formula, system, theory, IAO partial charge of the central Si [e], IAO partial charge of the leaving silicon atom [e]
second intermediate in the aqueous cleavage of the Si-Si bond of Si(OH)3-Si(SiH3)2GeH3 (a cluster model of SiGe) by water, "3 further explicit waters, in pure water, associative path; at this point: with the bond broken and a new group on the center", ωB97M-V/SMD//B3LYP-D4, 1.96, -0.46